Computed values

When Er on C's site in 4H-SiC (space group P63mc) (4H polytype, quasi-cubic (k) C site, charge +2, 1 unpaired electron, Er relaxed off the site, no free-carrier scattering, 1e20 defects/cm³, averaged over directions) is calculated with r2SCAN + T-matrix and Boltzmann transport (remark: this method missed its lab check on dopants that give free carriers; leaves out scattering by the defect's spin or reorientation), the lattice thermal conductivity at 300 K (with only the defect's mass change) is 138 W/(m K).

When a vacant O site in β-gallium(III) oxide (space group C2/m) (charge +1, spin 1/2, on the O site with 3 Ga at a mean 1.91 Å, about Cs symmetry, nucleus: Ga with 5 O at 1.90 to 2.03 Å, 3.49 Å from the atom with the most spin, mean of 2 alike) is calculated with r2SCAN on HSE06 geometries (remark: this charge is never the stable one; the isotropic part lacks core polarization; in a test radical the isotropic part was over 25% off the all-electron value), the isotropic ⁶⁹Ga hyperfine coupling a is 103 MHz and the axial ⁶⁹Ga hyperfine coupling b (A∥ = a + 2b) is 7.08 MHz.

We ran HSE06 on r2SCAN geometries on an In atom (with a share of the trapped electrons; neighbours O at 2.06, 2.11 and 2.17 Å; nearest metal In at 2.70 Å; 5.11 Å from the defect) at interstitial H (charge -1; as a hydroxyl; nearest metals In at 2.6 Å, In at 2.7 Å, Ga at 2.8 Å, In at 2.8 Å and In at 3.0 Å) in In-Ga-O in the amorphous phase (In:Ga at. ratio 1:1) (remark: such values missed their lab check, which had only other elements; a learned potential made the glass; the structure isn't a minimum in HSE06; metals trap two of the electrons, and in HSE06 such forms are almost never as stable as charge +1; includes a lasting rearrangement of the glass) and found that its quadrupole coupling C_Q of ¹¹⁵In is -362 MHz and its field-gradient asymmetry η is 0.80.

When the (110) surface of CoSi2 (fluorite structure, unreconstructed, terrace ending in a whole Si-Co-Si layer, vicinal to (111), lowest-energy edge termination in PBEsol at midway chemical potentials, whose least coordinated atom is Co with 6 neighbours, stoichiometric) is calculated with LDA on rescaled PBEsol geometries (remark: not checked against measurements), the work function is 5.15 eV.

When a Cl substitutional on N in aluminum nitride (AlN) (charge q = 0, with off-site relaxation of Cl, n$_{def}$ = 1×10²⁰ cm⁻³) is calculated with r2SCAN + T-matrix and Boltzmann transport (remark: this method missed its lab check; the change in the bonds probably reaches beyond the atoms calculated), the mean phonon-defect scattering rate (2 THz) is 9.3 ns⁻¹, the mean phonon-defect scattering rate (3 THz) is 280 ns⁻¹, the mean phonon-defect scattering rate (4 THz) is 230 ns⁻¹, the mean phonon-defect scattering rate (6 THz) is 150 ns⁻¹, the mean phonon-defect scattering rate (8 THz) is 160 ns⁻¹ and the mean phonon-defect scattering rate (12 THz) is 180 ns⁻¹.

When the reaction Si2H6(g) + H* → SiH3* + SiH4(g) (exchange with a surface group; the molecule's Si atom gives one of its own H atoms to the leaving group, and takes the surface's) at a surface Ge atom next to Si on H/Si(001)-(2×1) (2.36 nm² simulation cell) is calculated with transition-state theory on RPBE//r2SCAN+rVV10 (remark: not checked against measurements; a higher saddle may lie on the way), the log10 of the rate of crossing the barrier in s⁻¹ (from the gas at 1 Torr, per free site, 400 °C) is -11.3, the log10 of the rate of crossing the barrier in s⁻¹ (from the gas at 1 Torr, per free site, 600 °C) is -7.9, the log10 of the rate of crossing the barrier in s⁻¹ (from the gas at 1 Torr, per free site, 800 °C) is -5.8 and the log10 of the rate of crossing the barrier in s⁻¹ (from the gas at 1 Torr, per free site, 1000 °C) is -4.3.

We ran rev-vdW-DF2//r2SCAN+rVV10 on AlMe2Cl adsorbed on bare rutile TiO2(110) (adsorbed as the whole molecule, 0.87 per square nanometre) (remark: not checked against measurements; depends on the slab's thickness; counts from the monomer, though the vapour can be largely dimers) and found that its adsorption energy (negative if bound) is -1.81 eV.

When a step running parallel to [011] on Al-terminated (100) terraces of ruthenium aluminide (RuAl) (space group Pm$\bar{3}$m) (unreconstructed, one layer high, from the vicinal (2 -1 1) surface with terraces 4.2 Å wide, third lowest-energy edge termination in PBEsol at midway chemical potentials, whose least coordinated atom is Ru with 8 neighbours, with 1 fewer Al atom per period than the crystal and its terraces would have) is calculated with PBEsol (remark: such dipoles came out smaller than the few measured ones), the step dipole moment per period (positive if it lowers the work function) is -0.807 D.

We ran rev-vdW-DF2 on Al(C$_{2}$H$_{5}$)F adsorbed on the Al/Co-terminated CoAl(110) surface and found that its shortest bond from adsorbate Al to surface Co is 2.47 Å, its shortest bond from adsorbate Al to surface Al is 2.69 Å, its shortest bond from adsorbate F to surface Al is 1.96 Å, its Al-C bond length within the adsorbate is 1.97 Å, its C-H bond length within the adsorbate is 1.10 Å and its C-C bond length within the adsorbate is 1.53 Å.

We ran r2SCAN+rVV10 on Hf(NO3)4 adsorbed on a full inhibitor layer of acetic acid (bound by AcOH + NH2* → C2H3O2* + NH3; 4.3 per nm²) on amorphous Si$_{3}$N$_{4}$, surface groups: 4.3 NH$_{2}$/nm² + 4.3 NH/nm² (1.16 nm² periodic slab model) (remark: not checked against measurements; one patch of a glass that a learned potential made; the slab has a lower form) and found that its molecular adsorption energy (negative if bound) is -1.35 eV.

We ran rev-vdW-DF2 on the reaction cyclo[CH(SiH2)CHCHCHCH]* → cyclo[CH(SiH)CHCHCHCH]* + H* on Si-terminated NiSi2(111) (remark: the saddle has no imaginary mode on a rigid slab; the barrier may be too low, as DFT didn't follow the whole path) and found that its Si-H distance in the transition state (breaking bond) is 2.01 Å, its net Bader charge on the adsorbate in the transition state is -1.23 e and its zero-point correction to the forward barrier is -0.08 eV.

When gaseous SeHBr (name: bromohydridoselenium) is calculated with binary-encounter-Bethe (BEB) theory on Hartree-Fock orbitals with an ωB97M-V threshold (remark: not checked against measurements), the peak total electron-impact ionization cross section is 8.61 Å² and the electron energy at the peak of the ionization cross section is 60 eV.

When the (22-41)[1-100] symmetric tilt grain boundary in hcp Os is calculated with r²SCAN, the radius of the largest interstitial hole, to the nearest nucleus is 2.10 Å.

When vacancy-mediated migration of Pt in titanium nitride (TiN) (space group Fm$\bar{3}$m) (substitutional on the N site, paired with V_N) is calculated with optB86b-vdW on r2SCAN geometries (remark: not checked against measurements), the solute-vacancy binding energy (positive if they attract) is 0.04 eV.

When Mg/Ti co-doped rocksalt GaN with 8.33% Mg and 8.33% Ti on the cation sites (zero pressure, one Ga$_{40}$Mg$_{4}$Ti$_{4}$N$_{48}$ SQS) is calculated with r²SCAN (remark: the same calculation in r2SCAN+rVV10 missed its lab check), the energy relative to the wurtzite phase is 697.5 meV per formula unit.

We ran ωB97M-V//r2SCAN+rVV10 on the reaction Hf(acac)3* + F* → Hf vacancy + HfF(acac)3(g) at a top Hf atom (originally bonded to 6 F) on amorphous HfF4 (1.39 nm² cell) (remark: not checked against measurements; a state may be metastable; crowded by its periodic images; includes a rearrangement of the surface; one site of one small amorphous model) and found that its desorption energy of the etch product is 3.75 eV.

When a freestanding nanosheet of polar Pmn2_1-phase HfO$_{2}$ with (110) faces and 4 cation layers (bare slab, Miller indices for a 3.4 × 5.1 × 3.8 Å cell) is calculated with HSE06 on r2SCAN+rVV10 geometries (remark: not checked against measurements), the surface energy (mean of both faces) is 1.29 J/m2, the energy relative to the bulk monoclinic (P21/c) phase is 605.1 meV per cation, the energy of the crystal that it was cut from relative to the bulk monoclinic (P21/c) phase is 135.6 meV per cation and the magnitude of the difference between its faces' vacuum levels is 0.00 eV.

When a Ni substitutional on Al in GaAl$_{7}$N$_{8}$ (space group Cm) (ordered compound, not a random alloy, Wyckoff site 2a, 4 × N at d$_{avg}$ = 1.90 Å) is calculated with r²SCAN, the distance from the Ni atom to its nearest neighbour, N (charge -1) is 2.00 Å, the displacement of the Ni atom from the lattice site (charge -1) is 0.04 Å, the distance from the Ni atom to its nearest neighbour, N (charge -2) is 2.00 Å and the displacement of the Ni atom from the lattice site (charge -2) is 0.29 Å.

We ran PBEsol ΔSCF on r2SCAN+rVV10 geometries on an N atom (bonded to H, C and N) of intact adsorbed benzotriazole on Ru(0001), with a quarter layer of O in hcp hollows (2×2) (coverage 0.99 per nm²) (remark: its lab check passed, but had no case like this) and found that its core-level N 1s binding energy (from the Fermi level, calibrated to one measured line) is 400.57 eV.

We ran r2SCAN ΔSCF on r2SCAN+rVV10 geometries on a surface Al atom (bonded to 3 O, and to F of the adsorbate; 0.6 Å below the adsorbate-free surface's top heavy atom) beside reacted HF (split into F (on Al) and H (on O)) on bare amorphous Al2O3 (coverage 0.90 per nm²) (remark: its lab check passed, but had no case like this; one small patch, and a learned potential made the glass; its calibration, in a metal, may not carry over; other products may be lower) and found that its core-level Al 2p3/2 binding energy (from the vacuum level of the adsorbate-free surface, calibrated to one measured line) is 80.46 eV.

We ran PBE0-D3(BJ) on the gas-phase reaction SnBr2 → SnBr + Br and found that its Sn-Br distance to the leaving ligand in the reactant is 2.515 Å, its total Wiberg-Mayer bond order to the leaving ligand is 1.02, its relaxed force constant of the bond that breaks is 163 N/m, its Bader charge on the leaving ligand in the reactant is -0.55 e and its electronic dissociation energy to unrelaxed fragments is 355 kJ/mol.

We ran ωB97M-V/SMD//B3LYP-D4 on the aqueous cleavage of the Si-H bond of SiH(SiH3)2-H (a cluster model of silicon) by acid hydrolysis with H3O⁺ (with 3 extra water molecules treated explicitly, 1 mol L⁻¹ etchant, direct pathway involving no adduct) (remark: this method missed its lab check; probably too high, as the hydronium must stay beside the bond) and found that its Gibbs energy of the reactant complex relative to the separated reactants (25 °C) is 33.9 kJ/mol, its Gibbs energy of the transition state relative to the separated reactants (Si-O forms, Si-H breaks and 2 H transfers, 25 °C) is 138.9 kJ/mol and its Gibbs energy of the product complex relative to the separated reactants (25 °C) is 1.7 kJ/mol.

When a single Ru adatom at a B step (with a triangular microfacet) of Rh(111) is calculated with PBEsol (remark: the same calculation in r2SCAN+rVV10 missed its lab check on metal adatoms; functionals disagree on its spin; one such structure, met by chance), the adsorption energy from the free atom, once it has entered or rearranged the surface is -6.744 eV.

When an interstitial Ta atom in silicon (Si) (charge +1, spin 1, about C3v symmetry, nucleus: Si with 4 Si at 2.33 to 2.46 Å and 1 Ta at 2.44 Å, 2.44 Å from the atom with the most spin) is calculated with r2SCAN on HSE06 geometries (remark: the ground state is unsure; sensitive to the k-mesh; the isotropic part lacks core polarization), the isotropic ²⁹Si hyperfine coupling a is 9.50 MHz and the axial ²⁹Si hyperfine coupling b (A∥ = a + 2b) is 0.02 MHz.